First-principles data

Formula & Symmetry & System & lab value & Method & Remark & Calculated band gap [eV] \\
\hline
CuAlCr$_{4}$S$_{8}$ & F$\bar{4}$3m & uniaxial strain ∥ [111]: -1% & - & DFT (PBE) & doubtful: the gap is so narrow that the bands may be crossed or inverted & 0.06 \\
Sr$_{2}$TiZrO$_{6}$ & P4/mmm & - & - & DFT-LDA & - & 2.30 \\
Zr$_{2}$FeB$_{2}$ & P4/mbm & - & - & MS2 & - & 0.00 \\
In3GaP3As & R3m & -1% biaxial strain in the (0001) plane & - & DFT (PBEsol) & doubtful: the gap is so narrow that the bands may be crossed or inverted & 0.10 \\
InP & - & - & band gap 1.35 eV (300 K) & PBE0 & - & 2.01 \\
TaSi3C2Ge2 & Pm & +1.6% uniaxial strain along [100], other dimensions held & - & PW91 & - & 0.00 \\
MgTe & Fm$\bar{3}$m & - & MgTe (phase not stated): band gap 3.6 eV & AM05 & - & 0.42 \\
TaHf2NbSi4 & Pmmm & - & - & DFT (PBE) & - & 0.00 \\
ordered Hf$_{0.5}$Ti$_{0.5}$O$_{2}$ & Pc & - & Hf0.5Ti0.5O2 (orthorhombic, Pbcn): optical gap 3.42 eV (film, annealed, indirect allowed transition, XPS Hf:Ti 0.38:0.62, optical absorption) & HSE06 hybrid DFT & - & 4.41 \\
Cd3S2Se & P3m1 & - & - & HSE06@PBE & - & 1.58 \\
TiSiC$_{2}$ & P3m1 & - & - & HSE06 hybrid DFT & - & 1.63 \\
InGa3Se3S & P3m1 & +4.5% shear strain between [11-20] and [0001] & - & PBE0@PBE & - & 1.94 \\
spinel CuCrTiS$_{4}$ & Imma & -0.5% isotropic strain within the (100) plane & - & r2SCAN meta-GGA & - & 0.00 \\
SnS$_{2}$ & I$\bar{4}$2d & - & SnS2 (P-3m1): band gap 2.22 eV (single crystal, n-type, grown by chlorine vapor transport) & HSE06@PBE & - & 2.84 \\
ordered Cd$_{0.75}$Zn$_{0.25}$S & P$\bar{4}$3m & -1% isotropic strain within the (001) plane & - & DFT (PBEsol) & - & 1.20 \\
Sr$_{2}$TiNbO$_{6}$ & P4/mmm & -1.5% isotropic strain within the (001) plane & - & revTPSS & - & 0.00 \\
ordered Si$_{0.5}$Ge$_{0.5}$ & Pmma & - & Si0.5Ge0.5 (alloy, amorphous): optical gap 1.45 eV (film, hydrogenated a-Si,Ge:H, about 50 at.% Ge, glow discharge, Tauc plot) & MS2 & - & 0.72 \\
IrRu3GeSi3 & R3 & at 4.5 GPa & - & DFT (PBEsol) & - & 0.00 \\
CoAl & R-3m & +2% biaxial strain in the (0001) plane, other dimensions held & unstrained CoAl (Pm-3m): band gap 0 eV (metallic, no gap) & LAK & - & 0.00 \\
AlB$_{5}$N$_{6}$ & P$\bar{6}$2m & - & - & HSE06 hybrid DFT & - & 4.68 \\
InGaAl2O6 & R3 & -1.5% uniaxial strain along [11-20] & - & HSE06@PBE & - & 4.81 \\
MgCdSn$_{2}$O$_{6}$ & R3 & +1.5% isotropic strain within the (11$\bar{2}$0) plane & - & HSE06@PBE & - & 3.02 \\
YZnGaO$_{4}$ & R3m & - & - & HSE06 hybrid DFT & - & 4.06 \\
Zr2GeSiO8 & I-4 & -1.5% biaxial strain in the (110) plane & - & DFT (PBEsol) & - & 3.94 \\